We ran PBEsol ΔSCF on r²SCAN geometries on aluminum-site gold (Au_{Al}) in α-alumina in R-3c (charge -2, atom: Al with 6 O at 1.87 to 1.96 Å, 3.2 Å from the defect) (remark: such values missed their lab check, which had only other elements) and found that its core-level Al 2p binding-energy shift (relative to the perfect crystal) is -1.20 eV.

When an Al atom (bonded to 1 H at 1.62 Å, 3 O at 1.77 to 2.10 Å and 1 Si at 2.43 Å; bonded to the added H; 2.1 Å into the amorphous Al2O3 from the interface) at an O vacancy with added H (charge -1; 1.2 Å into the amorphous Al2O3 from the interface) in a stack of bilayer of a-Al2O3 on top of a-SiO2 is calculated with HSE06 ΔSCF (remark: atoms' shifts narrowly missed their lab check; one small model of the interface; atoms move off their sites; the frozen core made Al's shifts 12% off in test molecules), the core-level Al 2p binding-energy shift (relative to the same atom without the defect) is -1.04 eV.